Sr-Sc compound Sr2Sc (space group I4/mmm) by DFT (PBEsol) => lowest optical phonon at the zone centre (negative if imaginary) 81.87 cm⁻¹
MgNaAgSnS4 (space group I-4), +2.4% strain along [001], no Poisson relaxation by r2SCAN meta-GGA => lowest optical phonon at the zone centre (negative if imaginary) 51.96 cm⁻¹, mean electronic relative permittivity 4.724, long-wavelength refractive index (mean over directions) 2.174
Ca3N2 (calcium nitride) (space group P-3m1), (10-10) in-plane biaxial strain of -2.4% by DFT (PBEsol) => lowest optical phonon at the zone centre (negative if imaginary) 114.2 cm⁻¹
HfAlC2 (space group P4/mmm), -2.4% uniaxial strain along [001] by PET-MAD-S 1.6 (machine-learned potential) => lowest optical phonon at the zone centre (negative if imaginary) 230.9 cm⁻¹
Ba2CuO2F2 (space group I4/mmm), strained +1.8% in shear between [110] and [001] by DFT (PBEsol) => lowest optical phonon at the zone centre (negative if imaginary) 82.57 cm⁻¹
Ra2YMoO6 (radium yttrium molybdenum oxide) (space group Fm-3m) by PET-MAD-S 1.6 (machine-learned potential) => lowest optical phonon at the zone centre (negative if imaginary) 93.16 cm⁻¹
ordered AuBr0.5I0.5 (space group P-421m), +1% uniaxial deformation along [110] by HSE06+D3(BJ) (remark: doubtful: it relaxed to a cell whose proportions differ from the given one's by over 8%) => lowest optical phonon at the zone centre (negative if imaginary) 23.70 cm⁻¹
Pt-Au-Zn compound PtAu2Zn3 (space group P4/mmm) by optPBE-vdW => lowest optical phonon at the zone centre (negative if imaginary) 39.57 cm⁻¹